Calculated properties

## hafnon (HfSiO₄)
r²SCAN results
electron effective mass: 2.40 electron masses

## Sc3Fe8Zn in R3m
r²SCAN results
formation energy: -0.10 eV per atom

## LiIO₃ in No. 173
r²SCAN results
quadrupole coupling size (I): 910 MHz
highest NQR line (I): 273 MHz
field gradient Vzz (O): 14.1 ×10²¹ V/m²
field gradient's asymmetry (O): 0.16
quadrupole coupling size (O): 8.71 MHz
highest NQR line (O): 2.60 MHz

## Ni₇Sn₃ in No. 12
r²SCAN results
resistivity times mean free path along worst axis: 19.7 ×10⁻¹⁶ Ω m²

## Rh₃PdSb₂ in No. 26
r²SCAN results
nearest neighbours (Rh–Sb): 2.56 Å
nearest neighbours (Pd–Sb): 2.70 Å

## K₃SmTb₂S₆ in No. 12
r²SCAN+rVV10 results
mean Bader basin volume (K): 20.7 Å³
mean Bader basin volume (Sm): 17.8 Å³
mean Bader basin volume (Tb): 16.3 Å³
mean Bader basin volume (S): 33.2 Å³

## RuRh₆Pd in No. 123
r²SCAN results
mean Bader charge (Ru): 0.26 e
mean Bader charge (Rh): -0.03 e
mean Bader charge (Pd): -0.10 e

## BaAgPdF₆ in No. 1
r²SCAN results
electron density of states mass: 6.3 m_e
effective density of conduction states at 300 K: 4e+20 per cm³
distance to the next conduction band of its spin: 0.38 eV
hole mass: 35 m_e
hole density of states mass: 20 m_e
effective density of valence states at 300 K: 2.2e+21 per cm³